First-principles data

| crystal | system | theory | remark | VBM depth below vacuum [eV] |
|---|---|---|---|---|
| WSSe | free-standing 2D crystal, +0.75% biaxial strain in its plane | DFT-PBE | doubtful | 5.79 |
| Sb₂SeTe₂ | free-standing 2D crystal, +1% biaxial strain in its plane | DFT (r2SCAN) | - | 5.20 |
| BiSbSe₃ | free-standing 2D crystal | DFT (r2SCAN) | doubtful | 5.84 |
| WMoTe₄ | free-standing 2D crystal | DFT-PBEsol | - | 4.85 |
| GaSbSe₃ | free-standing 2D crystal | DFT (LDA) | doubtful | 5.49 |
| GeBi2Te4 | sheet, +1% uniaxial strain along a shortest lattice vector | PBE0@PBE | doubtful | 5.20 |
| GeSb₂Te₄ | free-standing 2D crystal, -1% uniaxial strain along a shortest lattice vector | HSE06@PBE | doubtful: the step to a band edge, which was taken from another method's bands, may not hold here | 5.07 |
| In₂Ga₂SSe₃ | free-standing 2D crystal, +1.2% biaxial strain in its plane | DFT-PBEsol | doubtful | 5.89 |
| BiCl₃ | free-standing 2D crystal | DFT-PBE | - | 7.83 |
| MoS₂ | free-standing 2D crystal | rev-vdW-DF2 | - | 6.11 |
| WSeTe | sheet | DFT-PBEsol | - | 4.87 |
| CrPCl | free-standing 2D crystal, +1% uniaxial strain in its plane, at right angles to a shortest lattice vector | WC | doubtful | 6.18 |
| Sb₆SSe₂Te₆ | free-standing 2D crystal | DFT (r2SCAN) | doubtful | 5.12 |
| HfSe₂ | free-standing 2D crystal | DFT (LDA) | - | 5.58 |
| HfZrSnSe₆ | free-standing 2D crystal | r²SCAN+rVV10 | - | 6.18 |
| ZrPtS₂Se₂ | free-standing 2D crystal | DFT (r2SCAN) | doubtful | 6.15 |
| W₂Se₃S | free-standing 2D crystal, +4.8% biaxial strain in its plane | DFT (r2SCAN) | doubtful | 5.18 |
| WMoSe4 | sheet, +3% biaxial strain in its plane | HSE03 | - | 5.64 |
| SrBi₂O₄ | free-standing 2D crystal | HSE06@PBE | - | 5.85 |
| BiSbTe₃ | free-standing 2D crystal | PBE0@PBE | doubtful | 5.56 |
| BN | free-standing 2D crystal | hybrid DFT (HSE06) | - | 6.64 |
| Re₃Te₂Se₂Br | free-standing 2D crystal, +1.5% biaxial strain in its plane | revTPSS | - | 6.07 |
| SnGeSeTe | free-standing 2D crystal | DFT (r2SCAN) | doubtful | 4.53 |
| CrCl₃ | free-standing 2D crystal, on the lattice of CrBr3 | PW91 | - | 6.96 |
| Bi₂Se₃ | free-standing 2D crystal | HSE06@PBE | - | 5.91 |
| Bi₅SbSeTe₈ | free-standing 2D crystal, +1% biaxial strain in its plane | revPBE+D3(BJ) | - | 5.27 |
| Bi2S3 | sheet, -1% biaxial strain in its plane | DFT (r2SCAN) | - | 6.62 |
| SnGeRhVTe₆ | free-standing 2D crystal, +2.4% biaxial strain in its plane | DFT (r2SCAN) | doubtful | 5.32 |
| GeWTe3 | sheet | DFT-PBE | - | 4.31 |
| B₃P₂N | free-standing 2D crystal | RPBE | - | 4.38 |
| HfZrS₄ | free-standing 2D crystal, -1.5% biaxial strain in its plane | DFT-PBE | - | 6.33 |
| SnSiSSe₃ | free-standing 2D crystal, on the lattice of SnGeSSe3 | DFT (r2SCAN) | doubtful | 6.06 |